Computed values

C15b CaMgNi₄, (100) surface, terminated by Ca over 2 Ni by r²SCAN -> electron work function 2.36 eV
orthorhombic YSc₄O (space group Cmcm), (021) surface, terminated by Sc over Sc and ScO by r²SCAN -> electron work function 3.19 eV
orthorhombic Zr₅Sb₃ (space group Pnma), (100) surface, terminated by Zr over Zr, 2 Sb, 2 Zr, Sb and 2 Zr by r²SCAN -> electron work function 2.98 eV
tetragonal LaCo₄B₄ (space group P4₂/n), (100) surface, terminated by Co over Co and B by r²SCAN -> electron work function 5.38 eV
BaIr2B2 (space group I4/mmm), (103) surface, ending in half a plane of Ba over B by r²SCAN -> electron work function 3.02 eV
cubic Cu₆GaO₈ (space group Fm3̄m), (100) surface, terminated by a half-occupied layer of Cu₂Ga over 2 O by r²SCAN -> electron work function 6.10 eV
hexagonal Zr₅Al₃C (space group P6₃/mcm), (101̄1) surface, terminated by ZrAl over ZrAl and ZrAl by r²SCAN -> electron work function 3.67 eV
B2 NiIn, (111) surface, terminated by a half-occupied layer of Ni over In by r²SCAN -> electron work function 4.46 eV